Computed values

| Compound | Space group | Case | Theory | Remark | Result |
|---|---|---|---|---|---|
| GaAl3N2P2 | Cm | C atom occupying a N lattice site (C_N) (next to 3 Al and 1 Ga), site fraction 1/8 | PBEsol+D3(BJ) | doubtful: it includes the strain energy of another functional's geometry | substitution energy E_sub 2.40 eV |
| V2SiO5 | I4_1/amd | Al atom occupying a Si lattice site (Al_Si), site fraction 1/4 | r²SCAN | - | lattice parameter a 5.369 Å; lattice parameter c 12.45 Å; average bond length at the dopant site (4 nearest neighbors) 1.735 Å; lattice volume change on a per-atom basis 0.484 % |
| YInSe2 | R-3m | neutral Se vacancy (V_Se), 28-atom supercell | r²SCAN | - | calculated widest DOS gap near the Fermi level EF 0.835 eV; calculated energy gap between occupied and unoccupied states 0.835 eV |
| (0 0 1)-oriented PtCu surface | I4_1/amd | film 9.5 angstroms in thickness | GGA-PBEsol | - | vacuum work function 5.47 eV |
| ordered GaP0.5As0.5 | Pm | Sn atom occupying a P lattice site (Sn_P) (site 1 of 4), site fraction 1/8 | MS-PBEl | doubtful: it includes the strain energy of another functional's geometry | substitution energy E_sub 1.85 eV |
| Na2AlScTeSe3 | C2/m | - | vdW-DF2 | doubtful: it includes the strain energy of another functional's geometry | formation energy referenced to the P2/m phases of Na2AlScTe4 and Na2AlScSe4 23.52 meV atom⁻¹ |
| SnGe2SSe5 | Cm | - | r²SCAN+D3(BJ) | doubtful | hole conductivity effective mass (directional harmonic mean) 0.409 m_e |
| NaLa2RuO6 | P21/c | Mg substituting for Na, 1 in 4 | r²SCAN | not the ground state | calculated widest DOS gap near the Fermi level EF 0.721 eV; calculated energy gap between occupied and unoccupied states 0.000 eV |